defect chalcopyrite mercury gallium selenide (I4̄) was studied in HSE06, where its theoretical VBM–CBM gap equals 1.90 eV. In the lab, HgGa2Se4 (I-4) shows a band gap of 1.95 eV (defect chalcopyrite, 298 K).

Within HSE06, Rb₂AgBr₂Cl₂ (Pmm2) is found to have a theoretical VBM–CBM gap of 1.43 eV.

KSrSnCl5 (C2/c) was studied in r2SCAN+rVV10, where its theoretical VBM–CBM gap equals 3.91 eV.

Within HSE06, rubidium copper trichloride (Pbcn) is found to have a theoretical VBM–CBM gap of 2.76 eV.

Within r²SCAN, manganese palladium boride (Mn₂Pd₆B) (P4/mmm) is found to have a theoretical VBM–CBM gap of 0.00 eV.

Tl2AgBr3Cl (Amm2) was studied in HSE06, where its theoretical VBM–CBM gap equals 0.81 eV.

intermetallic Ag₅AuZn₆ (Immm) was studied in r²SCAN, where its theoretical VBM–CBM gap equals 0.00 eV.

C₇H₇N₂NdO₈ (P1̄) was studied in HSE06 (remark: 4f levels left out), where its theoretical VBM–CBM gap equals 4.42 eV.

CdZn4O5 (I-4m2) was studied in HSE06, where its theoretical VBM–CBM gap equals 1.89 eV.

thallium magnesium vanadium fluoride (Tl₃Mg₂VF₉) (P3̄m1) was studied in r2SCAN+U, where its theoretical VBM–CBM gap equals 2.05 eV.

Within HSE06, rubidium cadmium vanadium bromide (RbCdVBr₆) (C2) is found to have a theoretical VBM–CBM gap of 2.75 eV.

Na2RaSnS4 (I-42m) was studied in HSE06, where its theoretical VBM–CBM gap equals 3.52 eV.